Computed values

Task: estimate the r2SCAN result for the (10-14) face of rhombohedral SrCu2Ga in R-3m, #166 (terminated by Cu over SrGa).
Answer: tensile surface stress τ averaged over in-plane directions 0.4 N/m